{"formula": "amorphous In-Zn-O with In:Zn = 1:1", "case": "O atom (bonded to 1 In and 3 Zn; 3.82 Å from the defect) at an O vacancy holding one H (charge -1; as H on metal; the missing O was bonded to 1 In and 3 Zn; nearest metals Zn at 2.2 Å, Zn at 2.2 Å, Zn at 2.2 Å, In at 2.3 Å and Zn at 2.7 Å)", "xc": "r²SCAN", "remark": "not checked against measurements; a learned potential made the glass; it may ionize in a larger cell; metals trap two of the electrons, and in HSE06 such forms are almost never as stable as charge +1; without the cell's charged background, about 0.2 eV higher per unit of positive charge; with the core hole its sign may differ", "initial-state O 1s core-level binding energy shift relative to the O average in the defect-free film [eV]": 0.35, "O 1s binding energy shift in the initial-state approximation, relative to the same atom without the defect [eV]": -0.15}
{"formula": "amorphous In-Zn-O with In:Zn = 1:5", "case": "Zn atom (bonded to 5 O; to 4 O without the defect; 2.17 Å from the defect) at interstitial H (charge -1; as a hydroxyl; nearest metals Zn at 2.2 Å, Zn at 2.3 Å, Zn at 2.4 Å, Zn at 2.4 Å and Zn at 2.5 Å)", "xc": "HSE06 on r2SCAN geometries", "remark": "such values missed their lab check; a learned potential made the glass; metals trap two of the electrons, and in HSE06 such forms are almost never as stable as charge +1; includes a lasting rearrangement of the glass", "electric quadrupole interaction constant C_Q(⁶⁷Zn) [MHz]": 15.0}
{"formula": "hydrogen interstitial defect in amorphous In-Ga-Zn oxide of metal composition In:Ga:Zn = 2:1:2", "case": "mean over 4 sites with 2 In around the hydroxyl's O", "xc": "HSE06", "remark": "a learned potential made the glass; not checked against measurements", "lowest single-hop barrier for proton transfer to another O, charge +1 [eV]": 0.97}
{"formula": "rutile SnO2", "sg": "P42/mnm", "case": "In on Sn's site next to N on O's site, charge +3, spin 1/2, about C1 symmetry, nucleus: O with 1 N at 1.36 Å and 2 Sn at 2.24 Å, 1.36 Å from the atom with the most spin", "xc": "HSE06", "N_p↑ − N_p↓ in the atom's PAW sphere [electrons]": 0.057}
{"formula": "monoclinic HfO2", "sg": "P21/c, no. 14", "case": "defect pair of an oxygen monovacancy and a barium-on-hafnium substitution, charge +1, spin 1/2, on the O site with 3 Hf at a mean 2.08 Å, about C1 symmetry, nucleus: O with 2 Hf at 2.07 to 2.25 Å, 1 O at 2.31 Å and 1 Ba at 2.42 Å, with the most spin", "xc": "HSE06", "remark": "this charge is never the stable one", "Fermi contact hyperfine coupling a_iso of ¹⁷O [MHz]": -58.7, "¹⁷O anisotropic hfi parameter (A∥ − a)/2 [MHz]": -108, "¹⁷O NQCC [MHz]": -12.1, "asymmetry of the EFG tensor": 0.09, "N↑ − N↓ in the atom's Voronoi cell [electrons]": 0.695, "PAW-sphere s spin population of the atom [electrons]": 0.012}
{"formula": "reaction Ir(EtCp)(cod)* → Ir(cyclo[CCH2CH2CHCHCH2CH2CH])(EtCp)* + H* on Ir(211) precovered with 5.5 H per nm²", "case": "1.82 nm² cell, cod: 1,5-cyclooctadiene", "xc": "r2SCAN+rVV10//rev-vdW-DF2", "remark": "the same calculation in rev-vdW-DF2 missed its lab check on clean surfaces' barriers; the barrier may be far too high, as the path may not begin at the reactant's lowest pose; the clean surface was searched harder than the layer", "ΔE_TS relative to the clean surface (gas-phase reference for both) [eV]": 1.81}
{"formula": "bare bixbyite In2O3(111)", "case": "F atom (in FXe; bonded to Xe) of reacted XeF2 (split into FXe (on O) and F (on In)), coverage 0.56 per nm²", "xc": "r2SCAN on r2SCAN+rVV10 geometries", "remark": "other products may be lower", "Q_Bader of F (ground state) [e]": -0.60}
{"formula": "Sc diffusion in bulk Al", "xc": "RPBE", "remark": "the same calculation in r2SCAN missed its lab check", "activation energy for diffusion (including any defect formation energy) [eV]": 1.45}
{"formula": "hexagonal La2O3", "sg": "P-3m1", "case": "Cr on La's site, net spin 1 μB at charge +2 and 2 μB at charge +1", "xc": "HSE06", "remark": "the carrier changes its orbital on the way; the host also self-traps holes; from an extrapolated curve; such barriers missed their lab check, and real ones can be far lower", "E_b,p (classical, CC diagram, q = +1 before capture) [eV]": 0.00}
{"formula": "θ-Al2O3", "sg": "C2/m", "case": "F on O's site next to N on O's site, charge +1, spin 1/2, on the O site with 3 Al at a mean 1.83 Å and the O site with 3 Al at a mean 1.79 Å, about C1 symmetry", "xc": "r2SCAN on HSE06 geometries", "N↑ − N↓ summed over all Al atoms [electrons]": 0.00, "N↑ − N↓ summed over all F atoms [electrons]": 0.00, "N↑ − N↓ summed over all N atoms [electrons]": 0.84, "N↑ − N↓ summed over all O atoms [electrons]": 0.16}
{"formula": "OH⁻ attack in water that cleaves the Ge–O bond of Ge(OH)F2-OSiH3 (a molecular model of SiGe oxide)", "case": "associative attack at 1 molar etchant, with 3 more water molecules included explicitly", "xc": "ωB97M-V/SMD//B3LYP-D4", "remark": "this method missed its lab check", "electronic part (gas phase) of the Gibbs activation barrier at 25 °C [kJ mol⁻¹]": 83.4, "continuum solvation component of the Gibbs free energy barrier at 25 °C [kJ mol⁻¹]": -26.5, "ΔZPVE term in ΔG‡ (25 °C) [kJ mol⁻¹]": -9.3, "thermal enthalpy contribution to the Gibbs free energy of activation at 25 °C [kJ mol⁻¹]": -5.7, "entropic contribution (−TΔS‡) to the Gibbs free energy of activation at 25 °C [kJ mol⁻¹]": 13.8}
{"formula": "GaN", "case": "defect pair of a calcium-on-gallium substitution and a boron-on-gallium substitution, charge -1, Cs symmetry, local vibrational mode: the highest of 8 found about its light atoms, mainly a stretch of N-B", "xc": "r²SCAN", "remark": "the structure may be metastable in r2SCAN", "kinetic energy distribution (KED) fraction for the B atom in the defect": 0.61, "mode kinetic energy fraction on N at 1.46 Å from the defect's B": 0.35, "polar angle θ of the displacement relative to c (defect B) [degrees]": 8}
{"formula": "bare, unpassivated (110) InP", "case": "surface In atom (bonded to 3 P, and to F of the adsorbate; 0.3 Å below the adsorbate-free surface's top heavy atom) beside the adsorbed product of the step WF6 → WF5* + F*, adsorbed at an areal density of 0.68/nm²", "xc": "HSE06 ΔSCF on r2SCAN+rVV10 geometries", "remark": "its lab check passed, but had no case like this; the product may have lower forms", "In 3d5/2 binding energy shift relative to the substrate peak [eV]": -0.02}
{"formula": "Si", "case": "defect pair of a carbon interstitial and indium on a lattice site, total magnetic moment 1 μB for q = 0 and 0 μB for q = -1", "xc": "HSE06 + one-dimensional multiphonon theory", "remark": "other routes probably dominate; such values missed their lab check badly, and real capture can be far faster", "electron capture cross-section σ_n at 300 K via direct multiphonon emission, defect charge q = 0 before capture [cm²]": 1.9e-18, "electron capture cross-section σ_n at 150 K via direct multiphonon emission, defect charge q = 0 before capture [cm²]": 2.2e-19, "electron capture cross-section σ_n at 450 K via direct multiphonon emission, defect charge q = 0 before capture [cm²]": 9.7e-18, "nonradiative electron capture coefficient at 300 K, direct multiphonon emission, for a center initially in charge state 0 [cm³/s]": 3.9e-11, "thermal activation energy of σ_n near 300 K, electron capture at q = 0 [eV]": 0.10}
{"formula": "adsorbate-free Sc2O3(111) (bixbyite)", "case": "reaction Sc(OCH3)2* + CH3OH(g) → Sc(OCH3)3* + H* (on O) at a top Sc atom (originally bonded to 5 O), surface area of 1.67 nm² per cell", "xc": "HSE06-D3(BJ)//r2SCAN+rVV10", "remark": "not checked against measurements; a state may be metastable", "energy change on ligand uptake [eV]": -1.19}
{"formula": "initially bare Rh(111), after adsorbing 8.0 O per nm²", "case": "removal of one surface atom as RhO2(g), 0.75 nm² cell", "xc": "r2SCAN+rVV10", "remark": "not checked against measurements; an upper bound; r2SCAN+rVV10's magnetism here may be an artefact", "lowest removal energy found among the sites, with any ligands supplied by the surface [eV]": 6.74}
{"formula": "amorphous Ga-Zn oxide (Ga:Zn = 5:1)", "case": "Ga atom (bonded to 4 O at 1.82 to 1.89 Å), defect-free, quenched sample 3", "xc": "r2SCAN with semicore states", "remark": "such values missed their lab check; a learned potential made the glass", "⁷¹Ga quadrupole coupling constant (C_Q) [MHz]": -18.4}
{"formula": "4H-SiC", "case": "Mn at the C position, polytype 4H, k site, charge state +2, 3 unpaired e⁻, off-site relaxation to Mn_i-V_C-like configuration", "xc": "r2SCAN + T-matrix", "remark": "not checked against measurements; the defect's scattering is probably a little low; a charged defect's resonance can depend on the cell's size; leaves out scattering by the defect's spin or reorientation", "f_res,min from the phonon scattering phase shifts, sharp or broad resonance [THz]": 4.0}
{"formula": "diamond (C)", "case": "defect pair of magnesium on a lattice site and aluminum on a lattice site, charge -1, atom: Al with 6 C at 1.87 to 2.27 Å and 1 Mg at 2.19 Å, part of the defect", "xc": "HSE06 ΔSCF on r2SCAN geometries", "remark": "such values missed their lab check, which had only other elements; one k-point can split like atoms by about 0.3 eV", "Al 2p XPS chemical shift vs. Al on the C site (q = -1) [eV]": 1.06}
{"formula": "cubic PtAl", "sg": "P213, no. 198", "case": "substrate-free layer, 3.9 nm thick, parallel to the (100) plane, 32-atomic-layer slab, Al/Pt termination on both sides, each cleaved 0.92 Å above the next Al/Pt layer, in-plane current along the less conductive <100> direction at 300 K", "xc": "r²SCAN", "remark": "not checked against measurements", "ballistic electrical conductance per unit width with a rigid -0.2 eV shift of the Fermi level [G₀/nm]": 14.4, "ballistic electrical conductance per unit width with a rigid -0.1 eV shift of the Fermi level [G₀/nm]": 9.79, "ballistic electrical conductance per unit width with a rigid +0.1 eV shift of the Fermi level [G₀/nm]": 8.02, "ballistic electrical conductance per unit width with a rigid +0.2 eV shift of the Fermi level [G₀/nm]": 8.20}
{"formula": "reaction Al(CH3CH(CH2)CH3)2(Cp)* → Al(CH3CH(CH2)CH3)(Cp)* + CH3CH(CH2)CH3* on Al-terminated D023-ZrAl3(110)", "xc": "RPBE//rev-vdW-DF2", "remark": "the reactant is unbound in this method, so this means little; the top lies below the separated reactants or products", "reaction barrier measured from the adsorbed reactant [eV]": -0.04}
{"formula": "diffusion of the interstitial H along the Σ11 (113)[1-10] symmetric tilt grain boundary in L12 Al3Sc", "xc": "PBEsol", "remark": "not checked against measurements", "defect formation energy at the boundary minus that of the same defect in bulk Al3Sc [eV]": -0.69}
{"formula": "sigma-9 (114)[1-10] symmetric tilt grain boundary in bcc W containing Ta", "case": "0.85 nm² per solute atom", "xc": "PBEsol", "remark": "only its sign in r2SCAN was checked against measurements", "Rice-Wang ΔW_sep per solute, most favorable free-surface site on either side of the fracture (< 0 embrittling) [eV]": 0.37}
{"formula": "amorphous Ga2O3 (a-Ga2O3)", "case": "O atom (neighbours Ga at 1.84 Å (which has 4 O), Ga at 1.92 Å (5 O), Ga at 1.98 Å (3 O); 3.33 Å from the defect) at an O vacancy holding one H (charge 0; as H on metal; the missing O was bonded to 3 Ga; nearest metals Ga at 1.7 Å, Ga at 2.5 Å, Ga at 2.7 Å, Ga at 3.2 Å and Ga at 3.7 Å)", "xc": "HSE06 on r2SCAN geometries", "remark": "a learned potential made the glass; this form is never the stable one in HSE06", "integrated s spin density within the atom's PAW sphere [electrons]": 0.010, "n_p↑ − n_p↓ within the atomic PAW sphere [electrons]": 0.050}
{"formula": "sinoite (Si2N2O)", "case": "defect pair of a carbon-on-nitrogen substitution and a carbon-on-nitrogen substitution, charge -1, spin 1/2, about C1 symmetry, nucleus: Si with 1 O at 1.63 Å, 2 N at 1.73 to 1.74 Å and 1 C at 1.78 Å, 1.78 Å from the atom with the most spin", "xc": "PBEsol on HSE06 geometries", "remark": "the isotropic part lacks core polarization", "isotropic ²⁹Si hyperfine parameter A_iso [MHz]": 21.2, "anisotropic HF interaction constant b for ²⁹Si (defined by A∥ = a + 2b) [MHz]": -1.35}
{"formula": "GaP", "case": "defect pair of a gallium monovacancy and an oxygen-on-phosphorus substitution, charge 0, spin 1, about C3v symmetry, nucleus: P with 4 Ga at 2.36 to 2.37 Å, 3.91 Å from the atom with the most spin, mean of 3 alike", "xc": "PBEsol on HSE06 geometries", "N↑ − N↓ in the atom's Voronoi cell [electrons]": 0.036}
{"formula": "Ni(CH2CHCH2)2* ⟶ Ni(CH2CHCH2)* + CH2CHCH2* on Al/Ni-terminated NiAl(110) with a C2H5 areal density of 5.3 per nm²", "case": "in-plane cell area 0.94 nm²", "xc": "RPBE//rev-vdW-DF2", "remark": "the layer has a lower arrangement that the search missed; the layer rearranges into a higher form than its reference, and a lower one may exist; the reactant is unbound in this method, so this means little", "reaction barrier measured from the adsorbed reactant [eV]": 3.27}
{"formula": "zinc-blende ZnS", "sg": "F-43m", "case": "Ti on Zn's site, in its lowest form at each charge", "xc": "HSE06", "remark": "not checked against measurements", "defect relaxation volume in charge state +2 at E_F = E_VBM [Å³]": 13.3, "relaxation volume (charge state +2, electron reservoir at the CBM) [Å³]": 33.5, "slope of defect formation energy vs. (001) biaxial tensile strain, charge state +2, Fermi level at VBM [meV/%]": -51, "strain sensitivity of the charged-state formation energy at the VBM, q = +2, uniaxial tensile stress along [110], signed per unit tensile strain [meV/%]": -26}
{"formula": "HfZrO4", "sg": "Pc", "case": "Al on Zr's site next to W on Hf's site, polar orthorhombic phase, Hf and Zr in alternate (001) planes, charge 0, spin 1/2, about C1 symmetry, nucleus: Zr with 7 O at 2.03 to 2.31 Å, 3.45 Å from the atom with the most spin", "xc": "HSE06", "remark": "hardly checked against measurements for such a metal; the isotropic part lacks core polarization", "⁹¹Zr anisotropic hyperfine coupling constant b (A∥ = a + 2b) [MHz]": -0.55}
{"formula": "a shorted capacitor of wurtzite Al0.67Sc0.33N (0001) between W(110) electrodes", "case": "8 cation planes thick, ordered alloy with zigzag chains of the rarer cation, bcc W strained to fit the film, abrupt single-domain model, with 1 N added for each outermost cation at its top interface, polarized toward the top interface", "xc": "r2SCAN+rVV10", "remark": "not checked against measurements", "electric field in the film perpendicular to the interfaces (positive in the polarisation direction) [MV/cm]": 5.2}
{"formula": "bixbyite Y2O3", "case": "iron-on-yttrium substitution, Y site type: 6 × O at mean 2.28 Å, spin polarization 4 μB at q = -1 and 3 μB at q = -2, metastable minimum used for q = -1", "xc": "HISS + one-dimensional multiphonon theory with HSE06 coupling", "remark": "a real capture probably passes through an excited state; such values missed their lab check badly, and real capture can be far faster", "electron capture cross-section σ_n at 300 K via direct multiphonon emission, defect charge q = -1 before capture [cm²]": 3.6e-20}
{"formula": "amorphous In-Zn-O with In:Zn = 5:1", "case": "O atom (neighbours In at 2.08 Å (which has 5 O), In at 2.14 Å (6 O), In at 2.21 Å (6 O), In at 2.30 Å (6 O)), no defects, quench #5, broadening = 1 eV, energy calibrated to expt. ZnO peak", "xc": "r2SCAN with a full core hole", "remark": "such values missed their lab check; a learned potential made the glass", "oxygen K-edge photoabsorption onset (defined by σ reaching 0.25 Mb) [eV]": 532.00, "absorption-weighted mean photon energy ⟨E⟩ at the O K edge from 528 to 548 eV [eV]": 538.31, "X-ray absorption peak energy E_p (O K edge, 1st of 3 peaks) [eV]": 533.9, "O K-edge absorption peak energy (2nd of 3 peaks) [eV]": 536.1, "O K-edge absorption peak energy (3rd of 3 peaks) [eV]": 540.1}